1. tetragonal La₅AuGa₄Al₁₅ (I4mm, No. 107): DFT-r2SCAN states at the Fermi level 0.54 per eV per atom
2. cubic Cs₂AgPmCl₆ (Fm3̄m, No. 225): DFT-HSE06 (remark: 4f levels left out) calculated band gap 5.25 eV
3. HfBe5 (P6/mmm): DFT-r2SCAN nearest neighbours (Be–Be) 2.16 Å, nearest neighbours (Hf–Be) 2.61 Å
4. orthorhombic Y₃Ru₂Sn₇ (Cmmm, No. 65): DFT-r2SCAN mean interband ε2 from 800 to 2500 nm 33
5. Zr8Pd3Zn (P4/mmm): DFT-r2SCAN states at the Fermi level per eV per atom of its element (Zr 4d) 0.63, states at the Fermi level per eV per atom of its element (Pd 4d) 0.22, states at the Fermi level per eV per atom of its element (Zn 3d) 0.011
6. Y2Pd4AuGe3 (P-4m2): DFT-r2SCAN states at Fermi level with spin-orbit coupling 0.63 per eV per atom
7. orthorhombic BaHAsO₄·H₂O (Pbca, No. 61): DFT-r2SCAN field gradient Vzz (Ba) 8.45 ×10²¹ V/m², field gradient's asymmetry (Ba) 0.55, quadrupole coupling size (Ba) 48.2 MHz, highest NQR line (Ba) 25.3 MHz, field gradient Vzz (As) 10.3 ×10²¹ V/m², field gradient's asymmetry (As) 0.08
8. tetragonal CeCuGa₃ (I4mm, No. 107): DFT-r2SCAN reflectance (450 nm) 55 %, reflectance (550 nm) 56 %, reflectance (633 nm) 58 %, reflectance (650 nm) 58 %
9. orthorhombic InSn₄ (Immm, No. 71): DFT-r2SCAN absorption of a small sphere in water (400 to 700 nm) 4.5 μm²/μm³, absorption of a small sphere in water (700 to 1350 nm) 1.5 μm²/μm³
10. half-Heusler YNiBi (F-43m): DFT-r2SCAN electrons per atom (filled shells, Y 4d) 2.2, band centre from the valence band top (filled shells, Y 4d) -2.51 eV, electrons per atom (filled shells, Ni 3d) 9.0, band centre from the valence band top (filled shells, Ni 3d) -1.78 eV, electrons per atom (filled shells, Bi 6s) 1.6, band centre from the valence band top (filled shells, Bi 6s) -11.51 eV
11. La3As2Se (Immm): r2SCAN+rVV10 colour CIELAB (L*) 62, colour CIELAB (a*) -2, colour CIELAB (b*) 2, colour CIELAB (C*) 3
12. Ca5MgIn4 (P4/mmm): DFT-r2SCAN unscreened plasma energy of free electrons 5.25 eV, least unscreened plasma energy over polarisations 4.36 eV, lowest plasmon 10.44 eV, plasmonic quality −ε1/ε2 at 633 nm 0.57, sunlight absorbed by an opaque piece 32 %, daylight through a 10 nm film 35 %
13. monoclinic Ti₅Ta₂Nb₄ (C2/m, No. 12): DFT-r2SCAN elastic constant (C11) 168 GPa, elastic constant (C12) 111 GPa, elastic constant (C13) 117 GPa, elastic constant (C22) 178 GPa, elastic constant (C23) 110 GPa, elastic constant (C33) 166 GPa
14. tetragonal Pd₆AlTe (P4/mmm, No. 123): DFT-r2SCAN states at the Fermi level per eV per atom of its element (Pd 4d) 0.39, states at the Fermi level per eV per atom of its element (Al 3p) 0.082, states at the Fermi level per eV per atom of its element (Te 5s) 0.046, states at the Fermi level per eV per atom of its element (Te 5p) 0.85
15. hexagonal Na₂AuSn₃ (P6₃/mmc, No. 194): DFT-r2SCAN calculated band gap 0.00 eV
16. orthorhombic La₂SnSb (Cmcm, No. 63): r2SCAN+rVV10 shear modulus 30.0 GPa, Young's modulus 76.7 GPa, Poisson ratio 0.28, density 6.42 g/cm³, hydrostatic bulk modulus 57.3 GPa, universal anisotropy index 1.8